Simulation summary

## HfTiLi (P4/nmm, tetragonal)
DFT (PBEsol) results
bulk modulus: 38 GPa

## KSnH (P21/m)
PBEsol+SOC results
bulk modulus: 16 GPa

## SrMoS₄ (I4₁/a, tetragonal)
LDA+U results
bulk modulus: 45 GPa

## NaBiOTe (P4/nmm, tetragonal)
DFT (PBEsol) results
bulk modulus: 56 GPa

## SrCdAsI (R-3m, rhombohedral)
rVV10 results
bulk modulus: 26 GPa

## Pb4SnSe5 (C2/m)
DFT (PBEsol) results
bulk modulus: 54 GPa

## HgZn₅S₅Se (P3m1, trigonal)
DFT (PBEsol) results
bulk modulus: 72 GPa

## TaCoSi (F-43m, cubic)
PET-OMat-S (machine-learned potential) results
bulk modulus: 192 GPa

## TaNb2Mo3 (P4/mmm)
DFT (PBEsol) results
bulk modulus: 238 GPa

## CaScAu₂Ga₂ (P-3m1, trigonal)
PET-OMAD-S (machine-learned potential) results
bulk modulus: 73 GPa

## Hf₁₀ZnCd (I4/mmm, tetragonal)
DFT (PBEsol) results
bulk modulus: 108 GPa

## famatinite-type In₃GaAs₄ (I-42m, tetragonal)
r2SCAN meta-GGA results
bulk modulus: 61 GPa

## ZrNb₃C₄ (Pmmm, orthorhombic)
PET-OMat-S (machine-learned potential) results
bulk modulus: 266 GPa

## Ga₄GeSb₂Te (I-42m, tetragonal)
HISS+SOC results
bulk modulus: 58 GPa

## Au2ZnGeTe4 (I-4)
PET-OMat-S (machine-learned potential) results
bulk modulus: 44 GPa

## Pb₄S₃Se (C2/m, monoclinic)
DFT (PBEsol) results
bulk modulus: 58 GPa